Computed values

Formula	Symmetry	Theory	Incompressibility [GPa]
orthorhombic Mn$_{2}$Cu$_{2}$In$_{3}$	Pnma, orthorhombic	DFT-r2SCAN	72